| formula | symmetry | method | work function [eV] |
|---|---|---|---|
| (10-14) ordered Hg0.5Cd1.5Pb surface | R-3m, no. 166 | DFT (r2SCAN) | 3.9 |